Calculated properties

r2SCAN+rVV10 run on MoTlOCl4 [C2, no. 5], +1.5% biaxial strain parallel to (100), zero out-of-plane strain finished: mean nearest-neighbour (NN) spacing = 2.291 angstrom, shortest O–X distance (X in the first shell) = 1.684 angstrom, longest O–X distance (X = first-shell neighbor) = 1.684 angstrom
r²SCAN run on ZnInAlS4 [I-4, no. 82], +3% biaxial strain parallel to (100), zero out-of-plane strain finished: mean nearest-neighbour (NN) spacing = 2.323 angstrom, shortest Zn–X distance (X in the first shell) = 2.375 angstrom, longest Zn–X distance (X = first-shell neighbor) = 2.376 angstrom
r²SCAN run on YAgO [P4/nmm, no. 129], constrained to the LaAgO lattice finished: mean nearest-neighbour (NN) spacing = 2.497 angstrom, avg. NN distance at the Y site (4 neighbors) = 2.279 angstrom
r²SCAN run on AuZn2AlTe4 [I-42m, no. 121], constrained to the AgZn2AlTe4 lattice finished: mean nearest-neighbour (NN) spacing = 2.662 angstrom, avg. NN distance at the Au site (4 neighbors) = 2.746 angstrom
r²SCAN run on thortveitite-type Y2Si2O7, +1.5% biaxial strain parallel to (100), zero out-of-plane strain finished: mean nearest-neighbour (NN) spacing = 1.753 angstrom, shortest O–X distance (X in the first shell) = 1.633 angstrom, longest O–X distance (X = first-shell neighbor) = 1.642 angstrom
r²SCAN run on Sr4InGa5Si2 [Imm2], on the lattice of Ba4InGa5Si2 finished: mean nearest-neighbour (NN) spacing = 2.824 angstrom, avg. NN distance at the Sr site (12 neighbors) = 3.625 angstrom
r²SCAN run on Pb4S3Se [P4/mmm, no. 123], constrained to the Ca4S3Se lattice finished: mean nearest-neighbour (NN) spacing = 2.860 angstrom, avg. NN distance at the Pb site (6 neighbors) = 2.883 angstrom
rVV10 run on NaTaOCl4 [C2], -2.4% biaxial strain in the (100) plane, other dimensions held finished: mean nearest-neighbour (NN) spacing = 2.345 angstrom, shortest O–X distance (X in the first shell) = 1.894 angstrom, longest O–X distance (X = first-shell neighbor) = 1.894 angstrom
r²SCAN run on BeCd3Se2Te2 [Pmm2], on the lattice of BeMg3Se2Te2 finished: mean nearest-neighbour (NN) spacing = 2.559 angstrom, avg. NN distance at the Cd site (4 neighbors) = 2.682 angstrom
r²SCAN run on CoB [Pnma, no. 62], under +3% shear between [001] and [010] finished: mean nearest-neighbour (NN) spacing = 1.940 angstrom, shortest B–X distance (X in the first shell) = 1.817 angstrom, longest B–X distance (X = first-shell neighbor) = 2.130 angstrom
r²SCAN run on Ba2GeO4 [Ama2] (remark: doubtful: two programs disagree under PBEsol) finished: mean nearest-neighbour (NN) spacing = 1.992 angstrom
r²SCAN run on HfPdAgSi2 [I-4m2], on the lattice of HfPdCuSi2 finished: mean nearest-neighbour (NN) spacing = 2.413 angstrom, avg. NN distance at the Ag site (8 neighbors) = 2.542 angstrom
r²SCAN run on BeZnSnPbP4 [I-4], on the lattice of BeZnSnPbAs4 finished: mean nearest-neighbour (NN) spacing = 2.408 angstrom, avg. NN distance at the P site (4 neighbors) = 2.518 angstrom
r²SCAN run on Ga5AlN2P4 [P3m1, no. 156], +1.6% biaxial strain parallel to (11-20), zero out-of-plane strain finished: mean nearest-neighbour (NN) spacing = 2.180 angstrom, shortest P–X distance (X in the first shell) = 2.307 angstrom, longest P–X distance (X = first-shell neighbor) = 2.395 angstrom
r²SCAN run on Mo5Ru3 [P4/mmm], on the lattice of Ta5Ru3 finished: mean nearest-neighbour (NN) spacing = 2.710 angstrom, average distance from the Mo site to the atoms in its nearest-neighbour shell = 2.919 angstrom
HSE run on Hg3HfTi2N6 [C2/m, no. 12] (remark: doubtful: two programs disagree under PBEsol) finished: mean nearest-neighbour (NN) spacing = 2.048 angstrom
r2SCAN+D3(BJ) run on 3R-NbS2, under +1.5% shear between [11-20] and [1-100] finished: mean nearest-neighbour (NN) spacing = 2.467 angstrom, shortest Nb–X distance (X in the first shell) = 2.466 angstrom, longest Nb–X distance (X = first-shell neighbor) = 2.479 angstrom
r²SCAN run on ScPdAs [F-43m, no. 216], constrained to the ScPdSb lattice finished: mean nearest-neighbour (NN) spacing = 2.749 angstrom, avg. NN distance at the As site (4 neighbors) = 2.749 angstrom
r²SCAN run on SrLa2Zn3 [P4/mmm, no. 123], constrained to the CaLa2Zn3 lattice finished: mean nearest-neighbour (NN) spacing = 3.202 angstrom, avg. NN distance at the Sr site (8 neighbors) = 3.323 angstrom
r²SCAN run on WNi4 [R-3m], on the lattice of WPd4 finished: mean nearest-neighbour (NN) spacing = 2.701 angstrom, avg. NN distance at the Ni site (12 neighbors) = 2.774 angstrom
r²SCAN run on Ba4MgS5 [R-3m, no. 166], constrained to the Ba4MgSe5 lattice finished: mean nearest-neighbour (NN) spacing = 3.186 angstrom, avg. NN distance at the S site (6 neighbors) = 3.216 angstrom
r²SCAN run on CaPdNiP2 [I-4m2, no. 119], +3.6% strain along the [001] axis, no transverse cell relaxation finished: mean nearest-neighbour (NN) spacing = 2.494 angstrom, shortest P–X distance (X in the first shell) = 2.295 angstrom, longest P–X distance (X = first-shell neighbor) = 2.407 angstrom
r²SCAN run on Hf3TaC2N2 [Cmmm, no. 65], constrained to the Hf3ZrC2N2 lattice finished: mean nearest-neighbour (NN) spacing = 2.287 angstrom, avg. NN distance at the Ta site (6 neighbors) = 2.284 angstrom
HSE run on Ga2S2Te [Cc, no. 9], +1.5% strain applied along the [100] axis (remark: doubtful: two programs disagree under PBEsol) finished: mean nearest-neighbour (NN) spacing = 2.321 angstrom, shortest S–X distance (X in the first shell) = 2.218 angstrom
r²SCAN run on RbCuTe [P-6m2, no. 187], constrained to the KCuTe lattice finished: mean nearest-neighbour (NN) spacing = 2.908 angstrom, avg. NN distance at the Rb site (12 neighbors) = 3.607 angstrom
r²SCAN run on NbRh [Pm-3m, no. 221], constrained to the MnRh lattice finished: mean nearest-neighbour (NN) spacing = 2.618 angstrom, avg. NN distance at the Nb site (8 neighbors) = 2.618 angstrom
r²SCAN run on Ti2Ag4Ni2B [I4/mmm], on the lattice of Ti2Rh4Ni2B finished: mean nearest-neighbour (NN) spacing = 2.141 angstrom, average distance from the Ag site to the atoms in its nearest-neighbour shell = 2.078 angstrom
r²SCAN run on CoSi [Immm, no. 71], under +1.12% shear between [010] and [001] finished: mean nearest-neighbour (NN) spacing = 2.295 angstrom, shortest Si–X distance (X in the first shell) = 2.295 angstrom, longest Si–X distance (X = first-shell neighbor) = 2.467 angstrom
r²SCAN run on NaAlS2 [I-42d, no. 122], constrained to the AgAlS2 lattice finished: mean nearest-neighbour (NN) spacing = 2.321 angstrom, avg. NN distance at the Na site (4 neighbors) = 2.610 angstrom
r²SCAN run on CaAl3 [Fm-3m, no. 225], constrained to the CaMg3 lattice finished: mean nearest-neighbour (NN) spacing = 3.227 angstrom, avg. NN distance at the Al site (8 neighbors) = 3.227 angstrom
HSE run on Ba2SnO4 [Fmmm, no. 69], constrained to the Sr2SnO4 lattice finished: mean nearest-neighbour (NN) spacing = 2.129 angstrom, avg. NN distance at the Ba site (8 neighbors) = 2.750 angstrom
r²SCAN run on Sc3WO [Pm-3m, no. 221], constrained to the Sc3NbO lattice finished: mean nearest-neighbour (NN) spacing = 2.396 angstrom, avg. NN distance at the W site (12 neighbors) = 3.130 angstrom